DFT results

orthorhombic SrTe₃S₆ (Cmc2₁, No. 36)
functional: r2SCAN+rVV10
E_form: -0.44 eV per atom

orthorhombic TiCoAl (Pnma, No. 62)
functional: DFT-r2SCAN
mean net atomic charge of Ti from Bader analysis: 1.30 e
mean net atomic charge of Co from Bader analysis: -2.73 e
mean net atomic charge of Al from Bader analysis: 1.44 e

monoclinic Ba₄Au (Cm, No. 8)
functional: DFT-r2SCAN
DOS at the Fermi level: 0.77 per eV per atom

monoclinic K₂UPuS₄ (P2/m, No. 10)
functional: r2SCAN+rVV10
transport spin polarization: 100 %

orthorhombic Ca₈Rh₃Pt₂ (Cmmm, No. 65)
functional: DFT-r2SCAN
nearest-neighbour bond length d(Ca–Rh): 2.90 Å
nearest-neighbour bond length d(Ca–Pt): 3.00 Å

monoclinic Pd₃Cu₆Au (P2₁/m, No. 11)
functional: DFT-r2SCAN
mean Pd Bader volume: 15.6 Å3
mean Cu Bader volume: 11.2 Å3
mean Au Bader volume: 17.9 Å3

MnBO3 (R-3)
functional: r2SCAN+U shifted to the HSE06 gap
computed offset of the absorption onset above the band gap: 0.05 eV
E_onset (direct absorption, α = 10/μm): 1.89 eV
α_dir(589 nm): 61 per μm
ideal solar conversion efficiency of a 0.5 micron thick PV cell without phonon-assisted absorption: 26.0 %

monoclinic AgAu₄ (C2/m, No. 12)
functional: DFT-r2SCAN
C46: 7.1 GPa

Cs3LiI4 (Cmcm)
functional: r2SCAN+rVV10
E_form: -1.65 eV per atom

triclinic NaAu(CN₃S₂)₂·3H₂O (P1̄, No. 2)
functional: DFT-r2SCAN
r2SCAN-calculated gap in the absence of spin-orbit effects: 2.11 eV

tetragonal ordered Hf₀.₅Zr₀.₅Co (P4/mmm, No. 123)
functional: DFT-r2SCAN
partial DOS of Hf 5d states at E_F per eV and Hf atom: 0.51
partial DOS of Zr 4d states at E_F per eV and Zr atom: 0.60
partial DOS of Co 3d states at E_F per eV and Co atom: 0.16

cubic Ir₃Ga₇ (Im3̄m, No. 229)
functional: DFT-r2SCAN
E_form: -0.39 eV per atom